With transition-state theory on r²SCAN+rVV10, we obtain for the reaction Ru(tmm)(CO)3 → Ru(tmm)(CO)2* + CO (Ru(tmm)(CO)3 = tricarbonyl(trimethylenemethane)ruthenium) at a full inhibitor layer of butanethiol (bound by BuSH + F* → C4H9S* + HF; 4.2 per nm²), less one molecule per cell, on amorphous HfO2 with 6.7 × 10¹⁴ F atoms/cm² (1.19 nm² cell, gas at 10 Pa) (remark: not checked against measurements; one patch of a glass that a learned potential made; the slab has a lower form; with estimated vibrations) a log10 of net reaction events per site per second at 150 °C, disregarding competing reactions of -15.4, a log10 of net reaction events per site per second at 250 °C, disregarding competing reactions of -12.6 and a log10 of net reaction events per site per second at 350 °C, disregarding competing reactions of -10.7.
Calculations on the reaction [C4H9S]* + WOCl4 → Cl* + [C4H9S]WOCl3 at a full inhibitor layer of butanethiol (bound by BuSH → C4H9S* + ½ H2; 6.1 per nm²) on bare W(110) (1.48 nm² cell, gas at 10 Pa) with transition-state theory on rev-vdW-DF2//r²SCAN+rVV10 (remark: not checked against measurements; from a constrained structure, not a true saddle; the adsorbed precursor is ionized, so this holds only at about one per cell; the top may be a constrained point on the way into the layer; with estimated vibrations) yield a log10 of net reaction events per site per second at 250 °C, disregarding competing reactions of -33.3, a log10 of net reaction events per site per second at 400 °C, disregarding competing reactions of -26.0 and a log10 of net reaction events per site per second at 550 °C, disregarding competing reactions of -21.4.
With transition-state theory on HSE06-D3(BJ)//r²SCAN+rVV10, we obtain for the reaction Mo(CO)3(cht·H)* + H2 → Mo(CO)2(cht·H)(H2)* + CO on methylated amorphous SiO2 (a model of SiOCH), with 2.8 Si-CH3 and 1.4 OH per nm², carrying the product of O-H* + Mo(cht)(CO)3 → O-Mo(CO)3(cht·H)* (1.45 nm² cell, gas at 10 Pa) (remark: not checked against measurements; an unconfirmed saddle; one patch of a glass that a learned potential made; the ligand could probably leave far faster unaided; the precursor's own reaction is doubtful; the slab may have a lower form; with estimated vibrations) a log10 of net reaction events per site per second at 150 °C, disregarding competing reactions of -8.1, a log10 of net reaction events per site per second at 250 °C, disregarding competing reactions of -6.1, a log10 of net reaction events per site per second at 350 °C, disregarding competing reactions of -4.8 and a log10 of net reaction events per site per second at 450 °C, disregarding competing reactions of -3.8.
With transition-state theory on optB88-vdW//r²SCAN+rVV10, we obtain for the reaction C4H12NSi* + H2O → C4H13NOSi + H* at a full inhibitor layer of bis(dimethylamino)dimethylsilane (bound by SiMe2(NMe2)2 + H* → SiC4H12N* + C2H7N; 2.0 per nm²) on Mo native oxide, modeled as a-MoO3 with 4.1 OH/nm² (1.46 nm² cell, gas at 10 Pa) (remark: r2SCAN+rVV10 missed its lab check on layers' densities and losses; from a constrained structure, not a true saddle; one patch of a glass that a learned potential made; with estimated vibrations) a log10 of net reaction events per site per second at 150 °C, disregarding competing reactions of -5.6, a log10 of net reaction events per site per second at 250 °C, disregarding competing reactions of -3.3, a log10 of net reaction events per site per second at 350 °C, disregarding competing reactions of -1.7 and a log10 of net reaction events per site per second at 450 °C, disregarding competing reactions of -0.5.
With transition-state theory on optB88-vdW//r²SCAN+rVV10, we obtain for the reaction Ru(dmpd)2 → C14H21Ru* + H* (by C-H scission; Ru(dmpd)2 = bis(2,4-dimethylpentadienyl)ruthenium) on bare Cu(111) (1.48 nm² cell, gas at 10 Pa) (remark: r2SCAN+rVV10 missed its lab check on sticking probabilities; assumes that the H is carried off) a log10 of net reaction events per site per second at 150 °C, disregarding competing reactions of -3.7, a log10 of net reaction events per site per second at 250 °C, disregarding competing reactions of -3.1, a log10 of net reaction events per site per second at 350 °C, disregarding competing reactions of -2.7 and a log10 of net reaction events per site per second at 450 °C, disregarding competing reactions of -2.4.
With transition-state theory on optB88-vdW//r²SCAN+rVV10, we obtain for the reaction [C2H3O2]* + CoCp2 → C5H5* + [C2H3O2]Co(C5H5)* (CoCp2 = bis(cyclopentadienyl)cobalt) at a full inhibitor layer of acetic acid (bound by AcOH → C2H3O2* + ½ H2; 6.8 per nm²) on bare Co(0001) slab (1.47 nm² cell, gas at 10 Pa) (remark: not checked against measurements; a structure isn't fully relaxed; from a constrained structure, not a true saddle; its electronic state is in doubt; the final products' energy is unknown; with estimated vibrations) a log10 of net reaction events per site per second at 150 °C, disregarding competing reactions of -41.3, a log10 of net reaction events per site per second at 250 °C, disregarding competing reactions of -33.6 and a log10 of net reaction events per site per second at 350 °C, disregarding competing reactions of -28.4.
With transition-state theory on rev-vdW-DF2//r²SCAN+rVV10, we obtain for the reaction C5H7N2* + H2 → IMe + H* at a full inhibitor layer of 1,3-dimethylimidazol-2-ylidene (bound by IMe → C5H7N2* + ½ H2; 3.8 per nm²) on bare Ru(0001) slab (1.57 nm² cell, gas at 10 Pa) (remark: r2SCAN+rVV10 missed its lab check on layers' densities and losses; a barrierless path may exist; the loss may only thin the layer; the saddle may be that of another motion) a log10 of net reaction events per site per second at 150 °C, disregarding competing reactions of -7.0, a log10 of net reaction events per site per second at 250 °C, disregarding competing reactions of -3.9, a log10 of net reaction events per site per second at 350 °C, disregarding competing reactions of -2.0 and a log10 of net reaction events per site per second at 450 °C, disregarding competing reactions of -0.9.
Calculations on the reaction Ru(tmm)(CO)3 → Ru(tmm)(CO)2* + CO (Ru(tmm)(CO)3 = tricarbonyl(trimethylenemethane)ruthenium) at a full inhibitor layer of 3-hexyne (bound by hexyne + H* → C6H11*; 3.1 per nm²) on H/O/TiN(111) with a full O layer on the next-layer N sites and an H:O ratio of 1:3, H sitting on O (1.62 nm² cell, gas at 10 Pa) with transition-state theory on optB88-vdW//r²SCAN+rVV10 (remark: not checked against measurements; from a constrained structure, not a true saddle; the final products' energy is unknown; with estimated vibrations) yield a log10 of net reaction events per site per second at 150 °C, disregarding competing reactions of -63.6, a log10 of net reaction events per site per second at 250 °C, disregarding competing reactions of -51.5 and a log10 of net reaction events per site per second at 350 °C, disregarding competing reactions of -43.3.
With transition-state theory on HSE06-D3(BJ)//r²SCAN+rVV10, we obtain for the reaction Hf(NEtMe)4 → Hf(NEtMe)3* + NEtMe* (opening one of the surface's Si-Si bonds; Hf(NEtMe)4 = tetrakis(ethylmethylamido)hafnium) on Si(100)-(2×1), with one Cl on each dimer atom (1.18 nm² cell, gas at 10 Pa) (remark: r2SCAN+rVV10 missed its lab check on sticking probabilities; a higher saddle may lie on the way; a lower path may exist; an electron probably moves on adsorption; crowded by its periodic images; the product can fall back, so it assumes a further step that takes 1 s; with estimated vibrations) a log10 of net reaction events per site per second at 150 °C, disregarding competing reactions of -36.6, a log10 of net reaction events per site per second at 250 °C, disregarding competing reactions of -33.4, a log10 of net reaction events per site per second at 350 °C, disregarding competing reactions of -31.2 and a log10 of net reaction events per site per second at 450 °C, disregarding competing reactions of -29.6.
Calculations on the reaction Si-H* + GeCl4 → Si-GeCl3* + HCl on H-covered Si0.5Ge0.5(100)-(2×1) in which both atoms of every dimer carry one H each (1.22 nm² cell, gas at 10 Pa) with transition-state theory on optB88-vdW//r²SCAN+rVV10 (remark: r2SCAN+rVV10 missed its lab check on sticking probabilities; one random arrangement of the alloy; other bonds change too; with estimated vibrations) yield a log10 of net reaction events per site per second at 150 °C, disregarding competing reactions of -11.9, a log10 of net reaction events per site per second at 250 °C, disregarding competing reactions of -9.6, a log10 of net reaction events per site per second at 350 °C, disregarding competing reactions of -7.9 and a log10 of net reaction events per site per second at 450 °C, disregarding competing reactions of -6.7.